First-principles data

* gaseous IrCp(CO)(PH3), name: carbonyl(cyclopentadienyl)(phosphine)iridium: B2GP-PLYP-D3(BJ)//ωB97X-D3(BJ) (remark: not checked against measurements; the ion is at best metastable; a dipole-bound anion wouldn't show in this basis) adiabatic electron affinity Eea -0.03 eV
* atomic O adlayer on Si-terminated C49-TiSi₂(021) (a < c < b), cell cross-section 1.36 nm^2: r2SCAN+rVV10//rev-vdW-DF2 (remark: not checked against measurements; the surface itself rearranges; lies above a mixture of thinner and denser layers in rev-vdW-DF2; may be far too high, as forms that rebuild the surface were set aside) mean energy of formation per adsorbate from O₂(g) at 13.3 per nm² -3.80 eV
* cleavage of iodine from surface-bound MoOI₄, with MoOI₃ and I both staying adsorbed, on tetragonal MoSi₂(112) terminated by silicon: r2SCAN+rVV10//rev-vdW-DF2 (remark: the same calculation in rev-vdW-DF2 missed its lab check; the surface itself rearranges) activation barrier relative to the adsorbed reactant 0.16 eV
* amorphous In-Ga oxide (In:Ga = 1:1), O atom (bonded to 1 In and 2 Ga at 1.82 to 2.26 Å), defect-free, quenched sample 3: r2SCAN with semicore states (remark: such values missed their lab check; a learned potential made the glass) NQCC C_Q for ¹⁷O 6.43 MHz
* 4H-SiC(0001), with one H on each top Si atom, after adsorbing 12.2 O per nm², removal of one surface atom as CO2(g), 0.98 nm^2 surface supercell: HSE06//r2SCAN+rVV10 (remark: not checked against measurements; a rebuilt layer, which a real surface needn't reach; an upper bound; on the hexagonally stacked one of this polytype's two terraces) removal energy of the most easily removed site found, with surface species providing any ligands 8.70 eV
* restructured surface of fluorine-containing amorphous Al₂O₃ following uptake of 7.2 HF per nm², 1.11 nm^2 surface supercell: r2SCAN+rVV10 (remark: a rebuilt layer, which a real surface needn't reach; from a provisional projection; one patch of a glass that a learned potential made) mean ICOHP per F–Al bond, added F with 1 Al neighbours -6.88 eV, ICOBI-derived mean bond order of F–Al bonds formed by added F having 1 Al in the first coordination shell 0.53
* SiH₂N(CH₃)₂(ads) → N(CH₃)₂(ads) + SiH₂(ads) on Mo₃Si(110) with Si termination: harmonic transition-state theory on optB88-vdW//rev-vdW-DF2 (remark: the same calculation in rev-vdW-DF2 missed its lab check on barriers; further bonds break past the saddle) log10 k_fwd (s⁻¹) at 200 °C 5.3, log10 k_fwd (s⁻¹) at 300 °C 6.9, log10 k_fwd (s⁻¹) at 400 °C 8.0, log10 of the reverse reaction rate per site in s⁻¹ at unit coverages and 300 °C 8.8
* an isolated pair of neutral Pd and Xe atoms, lowest electronic state found, relative to the separate atoms: scalar-relativistic Hartree-Fock (remark: not checked against measurements) E_int at R = 1.4 Å 49.55 eV, E_int at R = 1.5 Å 32.55 eV, E_int at R = 1.6 Å 21.44 eV, E_int at R = 1.8 Å 9.218 eV, E_int at R = 2 Å 3.868 eV, E_int at R = 2.2 Å 1.596 eV
* reaction Rh(acac)(cod)* → Rh(acac)* + cod* on Rh(111) precovered with 2.5 CH3 per nm², 1.57 nm² cell, acac: acetylacetonate, cod: 1,5-cyclooctadiene: r2SCAN+rVV10//rev-vdW-DF2 (remark: the same calculation in rev-vdW-DF2 missed its lab check on clean surfaces' barriers; the search may have missed a lower arrangement of the layer; the clean surface's value is doubtful; DFT didn't follow the whole path; the slab's lower magnetic state isn't used) change in transition-state energy from the clean surface, with both energies relative to the gas 0.60 eV
* the fcc Cu(111) / 7 atomic planes of Ta-terminated rock-salt TaN(111) / 4 atomic planes of hcp Ru(0001) / fcc Cu(111) junction, listed from the bottom up, matched at 13:9:12:13 surface cells, strained by up to 1.6%, each crystal's close-packed rows turned from the last one's by 14° then 30° then 16°, the two leads aligned: LAK + Landauer transport (remark: the same calculation in r2SCAN missed its lab check on sharp joins of pure metals; an idealized interface; a lower structure may exist) specific resistance 2.67 fΩ m², R̄ 74.8 %, specific Landauer conductance (per unit area) 0.2803 ×10¹⁵ S/m²
* amorphous Si₃N₄, surface groups: 4.3 NH₂/nm² + 4.3 NH/nm², reaction [C4H7O2]* + Ru(tmm)(CO)3 → [C4H7O2]Ru(tmm)(CO)2* + CO (Ru(tmm)(CO)3 = tricarbonyl(trimethylenemethane)ruthenium) at a full inhibitor layer of butanoic acid (bound by nPrCOOH + NH2* → C4H7O2* + NH3; 4.3 per nm²), simulation cell cross-section 1.16 nm²: r2SCAN+rVV10 (remark: one patch of a glass that a learned potential made; the slab has a lower form) q_Bader of the reacting O atom at the transition state -1.23 e, q_Bader of the reacting Ru atom at the transition state 0.88 e, q_Bader of the reacting C atom at the transition state 1.18 e
* wurtzite-structure GaN with 33.3% of its cation sites occupied by Dy, fully relaxed Ga₃₂Dy₁₆N₄₈ supercell, one special quasi-random structure: GGA-PBEsol (remark: not checked against measurements) longitudinal sound velocity v33^D 5.66 km s⁻¹
* bare TiN(100) surface, bis(cyclopentadienyl)ruthenium adsorbed on a full inhibitor layer of pyridine (bound by pyridine → C5H4N* + ½ H2; 4.5 per nm²), simulation cell cross-section 1.78 nm²: transition-state theory on rev-vdW-DF2//r2SCAN+rVV10 (remark: not checked against measurements; with estimated vibrations) molecular desorption activation energy from the local Arrhenius slope at 250 °C 0.42 eV, lg(k_des/s⁻¹), molecular desorption, T = 150 °C 11.2, lg(k_des/s⁻¹), molecular desorption, T = 250 °C 12.2, lg(k_des/s⁻¹), molecular desorption, T = 350 °C 12.9
* gas-phase DEA reaction IrOF₂ + e⁻ → IrOF + F⁻: B2GP-PLYP-D3(BJ)//ωB97X-D3(BJ) (remark: not checked against measurements) thermodynamic threshold (T = 0 K) -0.27 eV
* wurtzite-structure AlN with 25% of its cation sites occupied by Sc, (0001) layer under equibiaxial strain of +2%, one Al₃₆Sc₁₂N₄₈ special quasi-random cell, domain-wall-free polarity inversion through the h-BN-like layered structure: GGA-PBEsol Ps = ΔP/2 along the c axis 101.3 μC/cm2
* non-crystalline InGaZnO₄ formed by cooling at 3 kelvin per picosecond, O atom (neighbours Ga at 1.93 Å (which has 4 O), Zn at 1.93 Å (4 O), In at 2.10 Å (5 O), Zn at 2.34 Å (5 O); H at 2.04 Å; 1.78 Å from the defect) at an O vacancy holding one H (charge -1; as H on metal; the missing O was bonded to 1 In, 1 Ga and 2 Zn; nearest metals Ga at 1.2 Å, Ga at 1.7 Å, Ga at 2.8 Å, Zn at 3.0 Å and In at 3.3 Å): LAK ΔSCF on r2SCAN geometries (remark: not checked against measurements; a learned potential made the glass; it may ionize in a larger cell; metals trap two of the electrons, and in HSE06 such forms are almost never as stable as charge +1; without the cell's charged background, about 0.2 eV higher per unit of positive charge) O 1s BE shift vs. mean O BE of the defect-free film -0.80 eV
* HfI4 adsorbed on bare RuO2(110), coverage 0.85 per nm², intact: r2SCAN+rVV10 (remark: the slab's magnetism is unchecked; the slab's magnetism is probably much exaggerated; at best metastable, as a reacted form is lower in r2SCAN+rVV10) shortest adsorbate–surface I–Ru distance 2.73 Å, shortest adsorbate–surface Hf–O distance 2.06 Å, largest change in Hf-I bond length on adsorption 0.431 Å
* gas-phase reaction TaH3Cp2 → TaH3Cp + Cp: a collision-limit estimate on r2SCAN-D4//PBE0-D3(BJ) with Lindemann falloff (remark: not checked against measurements) log10 of the upper limit to the rate constant in s⁻¹ at 300 °C in 100 Pa of N₂ -18.6
* gaseous HOBr⁺, doublet, cation of: hypobromous acid: ωB97X-D3(BJ) vibrational wavenumber in the harmonic approximation (mode 1 out of 3, lowest first) 839 cm^-1, vibrational wavenumber in the harmonic approximation (mode 2 out of 3, lowest first) 1204 cm^-1, vibrational wavenumber in the harmonic approximation (mode 3 out of 3, lowest first) 3598 cm^-1
* layered hexagonal (held flat) AlN with Zn on 8.33% of the cation sites and Si on 8.33% of the cation sites, clamped to the wurtzite phase's (0001) plane at -3% biaxial strain, one quasi-random Al40Zn4Si4N48 cell: r2SCAN+rVV10 Al effective coordination number 3.2, d_mean(Al), bond length 1.769 Å, Zn effective coordination number 3.1, d_mean(Zn), bond length 1.842 Å, Si effective coordination number 3.1, d_mean(Si), bond length 1.654 Å
* Si(111), with one H on each top Si atom, etch step (*Si)GeCl3 + H2O(g) → *SiH + GeCl3(OH)(g) (H2O breaking the last Ge-Si back bond), 1.15 nm² cell: r2SCAN+rVV10 product Si-H bond length (new bond) 1.50 Å
* zinc-blende BN, Fe(B) center, lowest-energy configuration for each charge state: HSE (remark: not checked against measurements) isotropic elastic dipole in charge state +1 with the Fermi level at the VBM (positive for lattice expansion) 19.0 eV
* gas-phase reaction RhCp(CO)2 + NH3 → Rh(NH2)(CO)2 + CpH: ωB97M-V//PBE0-D3(BJ) (remark: not checked against measurements; the saddle lies below the separated products; the barrier from the reactants' complex may be much higher) ΔH‡ (298 K), one step, relative to separated reactants 134.0 kJ/mol, apparent Gibbs free energy barrier of the single step at 298 K and 1 bar, relative to infinitely separated reactants 179 kJ/mol, apparent Gibbs free energy barrier of the single step at 500 K and 1 bar, relative to infinitely separated reactants 210 kJ/mol, apparent Gibbs free energy barrier of the single step at 700 K and 1 bar, relative to infinitely separated reactants 241 kJ/mol
* HCO(a) → CO(a) + H(a) on CoSi₂(110)-Co/Si: optB88-vdW//rev-vdW-DF2 (remark: not checked against measurements) energy of reaction with all species adsorbed separately -0.44 eV